Simulation summary

1. (110)-oriented ordered IrIn0.2Ga0.8 surface [P4/mmm], 8.5 Å film: r2SCAN+D3(BJ) density of states within about 0.2 eV of the Fermi energy 0.422 states/eV per atom
2. (11-20)-oriented CaMgAu4In2 surface [R-3m], 11.9 Å film: DFT (r2SCAN) density of states within about 0.2 eV of the Fermi energy 0.323 states/eV per atom